Calculated properties

- TiTaC₂ [R3̄m, #166]: r2SCAN+rVV10 r2SCAN+rVV10 work of adhesion W_ad with Ni(111) 3.25 J m⁻², interfacial energy γ with the nickel (111) surface calculated using r2SCAN+rVV10 1.25 J m⁻², wetting ratio W_ad/2γ with Ni(111) (r²SCAN+rVV10) 0.66